Simulation summary

Rh₄NiZnIn₂ in P4/mmm, no. 123, neutral indium antisite on the zinc site (In_Zn), cell size N_atoms = 32; PBEsol+DMFT; long-time d-shell moment in the paramagnet (maximum over sites): 0.790 μ_B; highest instantaneous on-site magnetic moment of the d electrons: 1.150 μ_B
RbGeO₆I(11-20) surface in P312, no. 149, 5.1 Å thin film; LDA; E_vac − E_CBM: 4.41 eV
Hf₂ZrNi₂Si₃ in C2/m, no. 12, gallium-on-silicon substitution (Ga_Si) (next to 1 Hf, 3 Ni, 1 Si and 4 Zr), with 16.7% gallium; r2SCAN; a-axis length: 9.801 Å; length of lattice vector b: 3.862 Å; c-axis lattice parameter: 13.02 Å; mean dopant-site bond length (CN = 9): 2.670 Å; volume change per atom: 1.207 %
LaBi₃ in I4/mmm, no. 139; r2SCAN; volume: 31.8 Å³ per atom